Calculated properties

## Al4 Au4 Ca3 [#71]
r2SCAN results
mean Bader basin volume V_Bader of Ca: 13.6 Å3
mean Bader basin volume V_Bader of Au: 35.7 Å3
mean Bader basin volume V_Bader of Al: 10.5 Å3

## Pb2Bi2Te4S [P-3m1]
r2SCAN+rVV10 results
mean Bader basin volume V_Bader of Pb: 26.0 Å3
mean Bader basin volume V_Bader of Bi: 27.1 Å3
mean Bader basin volume V_Bader of Te: 40.0 Å3
mean Bader basin volume V_Bader of S: 28.8 Å3

## Eu5Si3H [I422]
r2SCAN results
mean Bader basin volume V_Bader of Eu: 22.1 Å3
mean Bader basin volume V_Bader of Si: 34.9 Å3
mean Bader basin volume V_Bader of H: 11.0 Å3

## La1 Pt1 Sr1 [#59]
r2SCAN+rVV10 results
mean Bader basin volume V_Bader of Sr: 33.4 Å3
mean Bader basin volume V_Bader of La: 31.6 Å3
mean Bader basin volume V_Bader of Pt: 44.7 Å3

## As1 Sb2 Zr6 [#38]
r2SCAN results
mean Bader basin volume V_Bader of Zr: 18.2 Å3
mean Bader basin volume V_Bader of Sb: 31.1 Å3
mean Bader basin volume V_Bader of As: 24.2 Å3

## C5H8ClN3 [#12]
r2SCAN+rVV10 results
mean Bader basin volume V_Bader of C: 9.2 Å3
mean Bader basin volume V_Bader of H: 4.3 Å3
mean Bader basin volume V_Bader of N: 14.8 Å3
mean Bader basin volume V_Bader of Cl: 33.0 Å3

## B1 Mg1 Pd3 [#9]
r2SCAN results
mean Bader basin volume V_Bader of Mg: 5.7 Å3
mean Bader basin volume V_Bader of Pd: 18.9 Å3
mean Bader basin volume V_Bader of B: 7.1 Å3

## Au1 Cu1 Zr2 [#99]
r2SCAN results
mean Bader basin volume V_Bader of Zr: 17.0 Å3
mean Bader basin volume V_Bader of Cu: 16.2 Å3
mean Bader basin volume V_Bader of Au: 23.1 Å3

## Ba5 Ge2 Te2 [#64]
r2SCAN+rVV10 results
mean Bader basin volume V_Bader of Ba: 30.6 Å3
mean Bader basin volume V_Bader of Ge: 42.5 Å3
mean Bader basin volume V_Bader of Te: 52.5 Å3

## Dy3 Ga8 Ir3 [#71]
r2SCAN results
mean Bader basin volume V_Bader of Dy: 16.4 Å3
mean Bader basin volume V_Bader of Ir: 21.4 Å3
mean Bader basin volume V_Bader of Ga: 17.0 Å3

## Ga2 Ni2 Y1 [#129]
r2SCAN results
mean Bader basin volume V_Bader of Y: 15.2 Å3
mean Bader basin volume V_Bader of Ni: 16.1 Å3
mean Bader basin volume V_Bader of Ga: 16.3 Å3

## C3H10Cl2N2O4 [#2]
r2SCAN+rVV10 results
mean Bader basin volume V_Bader of C: 8.7 Å3
mean Bader basin volume V_Bader of H: 5.0 Å3
mean Bader basin volume V_Bader of O: 16.3 Å3
mean Bader basin volume V_Bader of N: 10.8 Å3
mean Bader basin volume V_Bader of Cl: 16.4 Å3